Relaxed structures from a DFT study of the aqueous cleavage of the Si-Ge bond of SiH(GeH3)(OH)-GeH3 (a cluster model of SiGe) by water (helped by H3PO4); 3 further explicit waters

They can include metastable forms and fragments. Learned potentials proposed many of the starting structures.

The reactants' complex (2 Ge, 19 H, 9 O, 1 P and 1 Si atoms, singlet), relaxed in B3LYP-D4 in a continuum of water:
32
pbc="F F F"
O 1.47 -1.148 -0.78
Si 1.904 0.032 -1.896
Ge 0.786 2.096 -1.408
Ge 1.401 -0.713 -4.114
O -2.198 2.463 1.036
O 1.244 -0.382 1.727
P -0.233 -0.419 2.279
O -0.23 0.538 3.508
O -1.234 -0.096 1.214
O -0.472 -1.812 2.955
O -0.344 3.027 2.926
O -1.074 -1.936 -0.773
O -0.839 -3.744 1.275
H -1.647 -1.858 -1.551
H 3.368 0.207 -1.721
H -0.733 1.958 -1.636
H 1.017 2.542 0.051
H 1.305 3.212 -2.341
H 1.828 0.35 -5.148
H -0.117 -0.949 -4.263
H 2.128 -2.035 -4.444
H -1.976 2.801 0.154
H 0.551 -1.523 -0.884
H 1.361 -0.692 0.775
H -0.228 1.546 3.293
H -1.897 1.522 1.026
H 0.475 3.325 2.5
H -1.014 2.972 2.194
H -1.314 -1.201 -0.157
H -1.652 -4.241 1.454
H -0.628 -2.591 2.312
H -1.011 -3.25 0.437

The products' complex (2 Ge, 19 H, 9 O, 1 P and 1 Si atoms, singlet), relaxed in B3LYP-D4 in a continuum of water:
32
pbc="F F F"
O 0.858 -0.906 -2.703
Si 1.052 -2.161 -1.631
Ge 3.332 -2.423 -0.979
Ge -1.759 -0.052 3.081
O -2.412 -1.588 -0.532
O -0.686 1.922 -0.627
P 0.819 1.642 -0.254
O 1.303 2.917 0.495
O 0.835 0.51 0.847
O 1.667 1.325 -1.435
O -1.654 0.281 -2.432
O 0.219 -1.836 -0.227
O -0.019 3.634 2.587
H 1.236 -0.044 -2.382
H 0.457 -3.336 -2.309
H 3.81 -1.18 -0.203
H 4.238 -2.604 -2.214
H 3.503 -3.658 -0.07
H -2.905 -0.368 4.061
H -2.341 0.547 1.791
H -0.808 0.964 3.742
H -2.783 -1.135 0.242
H -2.351 -0.894 -1.227
H -0.783 -1.798 -0.282
H 0.768 3.203 1.318
H -0.987 -1.34 2.759
H -0.843 -0.174 -2.756
H -1.083 1.324 -1.339
H -0.807 4.153 2.355
H 0.59 -0.406 0.512
H -0.367 2.838 3.025
H -2.1 0.645 -3.212

An intermediate (2 Ge, 19 H, 9 O, 1 P and 1 Si atoms, singlet), relaxed in B3LYP-D4 in a continuum of water:
32
pbc="F F F"
O -1.423 -1.124 0.844
Si -1.193 0.127 1.911
Ge 0.16 -0.735 3.671
Ge -1.802 2.997 -1.191
O -0.352 1.376 1.211
O 4.083 0.976 -0.636
P 2.605 0.461 -0.437
O 2.154 1.389 0.728
O 1.748 0.551 -1.657
O 2.77 -1.007 0.088
O -2.274 -0.544 -1.689
O 0.131 -1.279 -2.335
O 0.65 -2.532 -0.116
H -1.858 -0.93 -0.025
H -2.518 0.648 2.329
H 1.5 -1.24 3.101
H 0.453 0.359 4.716
H -0.542 -1.91 4.38
H -0.97 3.597 -2.411
H -2.702 2.037 -2.12
H -2.888 4.163 -1.149
H 1.961 -1.611 0.043
H -0.822 1.945 0.496
H 4.599 0.509 -1.317
H 1.148 1.391 0.928
H 0.32 -1.941 -1.596
H -2.447 0.416 -1.823
H -3.005 -1.013 -2.125
H -0.822 -0.96 -2.167
H 0.768 -0.495 -2.118
H -0.122 -2.143 0.373
H 0.689 -3.479 0.094
